| formula | symmetry | system | theory | remark | result |
|---|---|---|---|---|---|
| cubic Sr5Mg3Ge4 | P-43m | - | DFT (PBEsol) | doubtful | average high-frequency dielectric constant 14.83; static refractive index n(0) averaged over directions 3.850 |
| triclinic Sc4La3BiO12 | P1 | biaxial ε∥ = +2%, (001) plane | r2SCAN+D3(BJ)-ATM | - | average high-frequency dielectric constant 4.803; static refractive index n(0) averaged over directions 2.192 |
| monoclinic InGa3S2Se4 | Cm | - | r2SCAN meta-GGA | - | average high-frequency dielectric constant 5.070; static refractive index n(0) averaged over directions 2.252 |
| chalcopyrite MgSiAs2 | I-42d | applied [001]–[100] shear of +3.6% | DFT (PBEsol) | doubtful | average high-frequency dielectric constant 10.33; static refractive index n(0) averaged over directions 3.214 |
| LaCdAsO | P4/nmm | - | DFT (PBEsol) | doubtful | average high-frequency dielectric constant 10.71; static refractive index n(0) averaged over directions 3.272 |
| monoclinic SrCaTi2SnO8 | Cm | - | DFT (PBEsol) | - | average high-frequency dielectric constant 4.372; static refractive index n(0) averaged over directions 2.091 |
| orthorhombic Li2MgBr2Cl2 | Cmmm | - | r2SCAN meta-GGA | - | average high-frequency dielectric constant 2.967; static refractive index n(0) averaged over directions 1.722 |
| triclinic Ru3As7P5 | P1 | - | DFT (PBEsol) | doubtful | average high-frequency dielectric constant 20.80; static refractive index n(0) averaged over directions 4.561 |
| Cs2Na3LiBiAs | Pm | - | r2SCAN+D3(BJ) | doubtful | average high-frequency dielectric constant 6.698; static refractive index n(0) averaged over directions 2.588 |
| rhombohedral KZn2BO3Br2 | R32 | - | DFT (PBEsol) | - | average high-frequency dielectric constant 2.728; static refractive index n(0) averaged over directions 1.652; extraordinary minus ordinary refractive index 0.039 |
| rhombohedral YInSe3 | R3m | - | HLE16 | doubtful | average high-frequency dielectric constant 6.455; static refractive index n(0) averaged over directions 2.541 |
| monoclinic Na2ScSbTe4 | P2/m | - | r2SCAN+D3(BJ)-ATM | - | average high-frequency dielectric constant 10.60; static refractive index n(0) averaged over directions 3.255 |
| Sn3Pb5O12 | P1 | -0.5% biaxial strain in the (001) plane | r2SCAN meta-GGA | doubtful | average high-frequency dielectric constant 6.284; static refractive index n(0) averaged over directions 2.507 |
| rhombohedral AgAuTlBiCl6 | R3 | - | r2SCAN meta-GGA | - | average high-frequency dielectric constant 4.048; static refractive index n(0) averaged over directions 2.012 |
| tetragonal KAgAl2S4 | I-42m | - | r2SCAN meta-GGA | - | average high-frequency dielectric constant 4.394; static refractive index n(0) averaged over directions 2.096; extraordinary minus ordinary refractive index 0.087 |
| trigonal La2SeSHF | P3m1 | 1/1 SL | DFT (PBEsol) | - | average high-frequency dielectric constant 7.110; static refractive index n(0) averaged over directions 2.666; extraordinary minus ordinary refractive index -0.003 |